Formula	Space group	Case	Method	Remark	Result
GeTi3	I4/mmm	Ge-site Al, 1 out of 9	HSE06	-	density of states within about 0.4 eV of the Fermi level 0.643 states/eV per atom
MnNb14W	P4/mmm	neutral Mn-on-Nb antisite defect (site 4 of 5), supercell size: 32 atoms, reference: pure elements	r²SCAN	-	formation energy 0.5 eV
Pb8S5Se3	P2/m	Se-site Te (site 1 of 2), 1 out of 6	r2SCAN+rVV10	doubtful: it includes the strain energy of another functional's geometry	substitution energy 0.6 eV
Al3Co2Ti3	P-62m	-	PET-OMat-S (machine-learned potential)	-	shear modulus (Hill average) 67.28 GPa; Young's modulus (Hill average) 171.9 GPa; elastic constant C11 228.2 GPa; elastic constant C12 87.29 GPa; elastic constant C13 88.87 GPa; elastic constant C33 178.9 GPa
barium metaniobate (BaNb2O6)	C2/m	(010) surface, 7.8 Å thick film	TASK	-	electron affinity 1.6 eV
Mo3S6Se4W2	Cm	-	r2SCAN+D3(BJ)	-	mean spacing of the layers 6.343 Å
Sr3Ca2Al5Sn	P-6m2	-	r²SCAN	-	lattice constant a 5.742 Å; lattice constant c 10.65 Å
Hg3ZrSe2Br6	P21/c	(001) surface, 6.8 Å film	MACE-MPA-0 (machine-learned potential)	-	surface energy 0.2 J/m2
BaZnO2	Cmcm	neutral Ba vacancy, 32-atom cell	r2SCAN+D4	-	calculated widest gap near the Fermi level 2.793 eV; calculated gap between filled and empty levels 0.000 eV
In3Ga2P5	C2	-	PET-OMat-S+D3(BJ) (machine-learned potential)	-	elastic Debye temperature 331.7 K
MnRuCoSn	F-43m	(110) surface, 4.3 Å film	N12	-	net magnetic moment 0.9 μB/atom
GaIn7Te8	C2	In-site Cd (site 5 of 5), 1 out of 14	HSE06	-	calculated gap between filled and empty levels 0.000 eV
O4PdSr2	Pbam	(010) surface, 9.8 Å thick film	OFR2	doubtful: it includes the strain energy of another functional's geometry	surface energy 1.6 J/m2
Mo3N4Ti	P63/mmc	N-site O (next to 6 Mo), 1 out of 16	HSE12s	-	density of states within about 0.4 eV of the Fermi level 0.407 states/eV per atom
RhCu2Al4	Cmmm	Fe substituting for Cu, 1 in 8	PBEsol	-	density of states within about 0.4 eV of the Fermi level 0.303 states/eV per atom; spin polarisation near the Fermi level -0.66 %
full-Heusler HfNi2Sn	Fm-3m	W substituting for Hf, 1 in 8	r²SCAN	-	lattice constant a 6.214 Å; mean distance from the doped site to its 8 nearest neighbours 2.536 Å; change in volume per atom -0.655 %
HKSn	P21/m	-	r²SCAN	-	shortest distance between two atoms 1.810 Å
Au12Cr2Mo	I4/m	-	PBEsol	-	calculated band gap 0.0 eV
CuGaSr2	R3m	(11-20) surface, 4.3 Å thick film	HSE06	doubtful: it includes the strain energy of another functional's geometry	surface energy 0.6 J/m2
Cu3O6Ru	R-3	Ru-site Os (site 2 of 2), 1 out of 4	PBEsol+DMFT	-	largest lasting moment of a d shell in the paramagnet 1.771 μB; largest instantaneous moment of a d shell 2.329 μB
lanthanum yttrium oxide (LaYO3)	P6/mmm	(10-11) surface, 8.1 Å thick film	r²SCAN	-	surface energy 0.8 J/m2
iron distannide (FeSn2)	I4/mcm	Fe-site Rh, 1 out of 8	r²SCAN	not the ground state	lattice constant a 6.620 Å; lattice constant c 5.342 Å; mean distance from the doped site to its 10 nearest neighbours 2.815 Å; change in volume per atom 0.950 %
HfSn3S4Se4	P3m1	neutral Hf-on-Sn antisite (site 1 of 3), 36-atom cell	HSE06+D3(BJ)	-	calculated widest gap near the Fermi level 1.169 eV; calculated gap between filled and empty levels 1.169 eV
AlO6Sc2V	R3	-	r²SCAN	-	formation energy -3.4 eV/atom